Calculated properties

Mg2HgSSe2 in Cmc2_1 (with the lattice vectors of Cd2HgSSe2) was studied in r²SCAN, where its hole mass (harmonic mean over directions) equals 0.500 m_e. Ni2SnSb in P-6m2 was studied in MS1, where its volume equals 16.7 Å³ per atom. MgCdSn4O6 in Pm ((001) biaxial strain, ε_∥ = +2%, ε_⊥ = 0) was studied in r2SCAN+D3(BJ), where its mean distance to the nearest neighbour equals 2.095 Å, its shortest distance from Mg to its first shell of neighbours equals 1.944 Å and its longest distance from Mg to its first shell of neighbours equals 2.058 Å. AlInTeS5 in P1 was studied in MS1 (remark: doubtful), where its hole mass (harmonic mean over directions) equals 1.523 m_e. Nb2CoAl3 in Cmmm was studied in PBEsol+SOC, where its density of states within about 0.2 eV of the Fermi level equals 0.699 states/eV per atom, its largest spin moment on one atom equals 0.711 μB and its largest orbital moment on one atom, in size equals 0.058 μB. Within PET-OMAD-S (machine-learned potential), YNiGe2 in Cmcm (+3% biaxial strain in the (010) plane) is found to have an energy relative to the unstrained cell of 10.83 meV/atom and a mean in-plane stress, positive in tension of 3.408 GPa. Hf5Pt4Au in P4/mmm (with the lattice vectors of Ti5Pt4Au) was studied in HSE12s, where its theoretical band gap equals 0.00 eV. Within rSCAN, FeRh3Al2 in P4/mmm (biaxially strained by -1.6% in the (001) plane) is found to have a density of states within about 0.2 eV of the Fermi level of 0.364 states/eV per atom, a spin polarisation near the Fermi level of -33.16 % and a largest spin moment on one atom of 3.503 μB. Lu2Br5 in P21/m (+3% uniaxial strain along [010]) was studied in HSE06+D3(BJ), where its volume equals 27.2 Å³ per atom. Within GGA-PBEsol, HfSc2Pt2Ag3 in Amm2 (under 5 GPa pressure) is found to have a density of states within about 0.2 eV of the Fermi level of 0.562 states/eV per atom. Within BEEF-vdW, Ir3GaB in R-3m is found to have a theoretical band gap of 0.00 eV. Within PET-OMat-S (machine-learned potential), TiCuB in R-3m (remark: without LO-TO splitting) is found to have a highest zone-center phonon frequency of 956 cm⁻¹. Cs2IrF5 in P4/mmm was studied in PET-OMat-S (machine-learned potential), where its elastic constant C44 equals 8.06 GPa, its highest zone-centre vibration of the computed cell equals 539.9 cm⁻¹, its Poisson's ratio (Hill average) equals 0.287, its longitudinal speed of sound in a polycrystal equals 2.701 km/s, its transverse speed of sound in a polycrystal equals 1.475 km/s and its elastic Debye temperature equals 171.7 K. Mo15Ru in Pm-3m was studied in GGA-PBEsol, where its density of states within about 0.4 eV of the Fermi level equals 0.798 states/eV per atom. Within N12, manganese monoxide in Cm (under 8 GPa pressure) is found to have a net magnetic moment of 0.00 μB per atom. In3Y4BN8 in P3m1 (under 5 GPa pressure) was studied in r²SCAN, where its volume equals 15.4 Å³ per atom. Ga4AlAs3Sb2 in Imm2 (under 2 GPa pressure) was studied in r²SCAN, where its mean electron effective mass equals 0.07 electron masses. MnCo3Ga2 in P-3m1 (under 6 GPa pressure) was studied in r²SCAN, where its volume equals 11.2 Å³ per atom. Within HSE, LiTiRhSn in F-43m is found to have a formation energy of -0.82 eV per atom. Sn2Si5C in I-4 (biaxially strained by +1.2% in the (001) plane) was studied in r²SCAN, where its volume equals 20.1 Å³ per atom. Within MS-PBEl, Cu7Cd in Fm-3m (+0.75% uniaxial deformation along [001]) is found to have a density of states within about 0.2 eV of the Fermi level of 0.314 states/eV per atom. K2InBiCl6 in R3 was studied in GGA-PBEsol, where its mean electron effective mass equals 0.76 electron masses. ordered Hf2In0.5Ga0.5 in C2/m (with the lattice vectors of Ti4InGa) was studied in TM, where its density of states within about 0.2 eV of the Fermi level equals 0.516 states/eV per atom. Sb3S4 in R-3m was studied in r2SCAN+D3(BJ), where its density equals 4.844 g/cm³, its mean distance to the nearest neighbour equals 2.710 Å, its lattice constant a equals 4.054 Å, its lattice constant c equals 35.66 Å and its mean distance from the S site to its first shell of neighbours equals 2.800 Å.